Calculated properties

At the r2SCAN level, Zn impurity in molybdenum monocarbide (MoC) in P$\bar{6}$m2, No. 187 (rich limits from the elemental reference phases or the onset of spontaneous vacancy formation, neglecting secondary compound phases) (remark: not checked against measurements) shows an equilibrium interstitial diffusion activation energy Q in the Mo-rich limit, measured from its lowest-energy site of 4.55 eV and an equilibrium interstitial diffusion activation energy Q in the C-rich limit, measured from its lowest-energy site of 4.98 eV.

At the CCSD(T)//ωB97X-D3(BJ) level, the gas-phase ligand-exchange reaction AlH$_2$(C$_2$H$_5$) + SiH$_4$ → AlH$_3$ + SiH$_3$CH$_2$CH$_3$ (remark: not checked against measurements) shows a singlet TS enthalpy relative to isolated reactants (T = 298 K) of 88.9 kJ mol⁻¹.

At the HSE06 level, O-site N complexed with In-site Ga in c-indium oxide (charge +3, spin 1, on the In site with 6 O at a mean 2.19 Å, about C1 symmetry, nucleus: In with 5 O at 2.09 to 2.17 Å, 2.87 Å from the atom with the most spin) (remark: the ground state is unsure; the isotropic part lacks core polarization) shows an isotropic part of the ¹¹⁵In hyperfine interaction of -19.2 MHz and an anisotropic ¹¹⁵In hyperfine interaction constant b (A∥ = a + 2b) of 2.44 MHz.

At the rev-vdW-DF2 on r2SCAN+rVV10 geometries level, Cr on free-standing pristine 1L 1H-MoS$_2$ under +6% biaxial strain (tensile) (remark: the same calculation in r2SCAN+rVV10 missed its lab check) shows a −ΔE$_{ads}$ at the most stable site, relative to the free atom of 2.06 eV and a transition-state energy relative to the isolated atom, for passage through the sheet of -1.29 eV.

At the r2SCAN+rVV10 level, S adsorbed on clean W(110), coverage 14.2 nm⁻² (in-plane supercell area: 0.85 nm2) (remark: a rebuilt layer, which a real surface needn't reach; from a provisional projection) shows an ICOHP(S-W), mean for added S bonded to 3 W of -3.56 eV and an average S–W ICOBI of added S atoms coordinated to 3 W of 0.59.

According to harmonic transition-state theory on RPBE//rev-vdW-DF2, decomposition of adsorbed SiF$_2$CH$_3$ to adsorbed CH$_3$ and adsorbed SiF$_2$ on Co/Si-terminated CoSi$_2$(110) has a log10 k$_f$(200 °C) in s⁻¹ of 1.9, a log10 k$_f$(300 °C) in s⁻¹ of 3.6, a log10 k$_f$(400 °C) in s⁻¹ of 4.9 and a log10 of the backward rate constant in site⁻¹ s⁻¹ at 300 °C and unit coverages of 6.9.

At the harmonic transition-state theory on RPBE//rev-vdW-DF2 level, the reaction Ni(CH2CHCH2)(Cp)* → Ni(CH2CHCH2)* + (Cp)* on Ni/Si-terminated NiSi(111) precovered with 2.6 H per nm² (periodic surface cell of 1.16 square nanometres) (remark: the barrier may be too high, as the path starts above the reactants' lowest state; the layer rearranges into a higher form than its reference, and a lower one may exist; DFT didn't follow the whole path; may be too fast, as any rise to the separated fragments isn't counted) shows a common logarithm of the reaction probability per surface collision from the gas phase at 300 °C, layer blocking not included of -12.5.

According to PW6B95-D3(BJ)//ωB97X-D3(BJ), the reactant complex of the gas-phase abstraction AlH(CH3)2 + F → AlH(CH2)(CH3) + HF (doublet) (remark: not checked against measurements) has an enthalpy relative to the separated reactants at 298 K of -350.0 kJ mol⁻¹.